Simulation summary

- WS2, lattice W atom given an initial recoil energy, polytype 2H, knock-on atom with 6 bonds to S, 150-atom box at 0 K, r2SCAN+rVV10 cell parameters, knock-on direction roughly 3° from [0001] and 48° away from heading toward a bonded neighbor, S atom 4.7 Å ahead lying 0.2 Å off the launch axis, initial kinetic energy 15.7 eV, one simulation: r2SCAN molecular dynamics displacement of the primary knock-on atom from its lattice site at 93.67 fs 2.04 Å, displacement of the primary knock-on atom from its lattice site at 141.45 fs 2.52 Å, displacement of the primary knock-on atom from its lattice site at 209.66 fs 2.59 Å, displacement of the primary knock-on atom from its lattice site at 314.23 fs 2.08 Å, displacement of the primary knock-on atom from its lattice site at 473.35 fs 2.32 Å